Calculated properties

crystal & space group & system & method & ΔE$_{f}$ [eV] \\
\hline
Sr$_{11}$In$_{3}$Al$_{4}$ & Fm$\bar{3}$m & neutral aluminum vacancy defect (VAl), Al-rich conditions & r²SCAN & 1.3 \\
La3Ni2B2N3 & I4/mmm & neutral B vacancy, B-rich & r²SCAN & 2.2 \\
infinite-layer SrCuO$_{2}$ & P4/mmm & neutral oxygen vacancy defect (VO), O-rich conditions & r²SCAN & 2.4 \\
BiSb$_{3}$Te$_{6}$ & R3m & neutral bismuth vacancy defect (VBi), Bi-rich conditions & r²SCAN+rVV10 & 1.5 \\
anti-post-perovskite V$_{3}$PN & - & neutral vanadium vacancy defect (Va$_{V}$), at (0, 0.37, 0.05), Wyckoff 8f, μ_V at the V-rich limit & r²SCAN & 1.6 \\
CaMo6S8 & R-3 & neutral S vacancy, site 6c at 0 0 0.24, S-rich & r²SCAN & 3.0 \\
AgCuGa$_{2}$O$_{4}$ & P$\bar{6}$m2 & neutral oxygen vacancy defect (VO), Wyckoff site 2g, x = 0, y = 0, z = 0.18, oxygen-rich environment & r²SCAN & 4.2 \\
Ge$_{4}$Se$_{3}$S & P$\bar{1}$ & neutral germanium vacancy defect (VGe), under Ge-rich conditions, 2i site with fractional coordinates 0.24, 0.87, 0.38 & r²SCAN+rVV10 & 1.2 \\
La3B2N5 & P21/c & neutral La vacancy, site 4e at 0.01 0.11 0.12, La-rich & r²SCAN & 7.6 \\
CuRh2O4 & I41/amd & neutral Rh vacancy, Rh-rich & r²SCAN & 1.9 \\
Ba$_{6}$Ag$_{3}$Au & P2$_{1}$/m & neutral barium vacancy defect (VBa), Wyckoff position 2e at (0.74, 0.25, 0.68), Ba-rich limit & r²SCAN & 1.1 \\
C$_{4}$H$_{8}$N$_{2}$O$_{3}$ & P2$_{1}$/c & neutral nitrogen vacancy defect (VN), Wyckoff position 4e at (0.12, 0.59, 0.34), N-rich limit & r²SCAN+rVV10 & 2.8 \\